[HISS] an N dangling bond (backed by three Ga) near the interface of SiO2 on the polar faces of Al0.25Ga0.75N, 1.0 Å into the Al0.25Ga0.75N from interface 2, the N face, (000-1), of Al0.25Ga0.75N against SiO2, total charge +1, reaction: N-H + H on an anion → bare N + H2 (remark: one path at one site in one model; not checked against measurements): initial state (IS) energy with the zero set at the noninteracting neutral dangling bond, gas-phase H₂ and Al₀.₂₅Ga₀.₇₅N valence-band-edge hole = -5.50 eV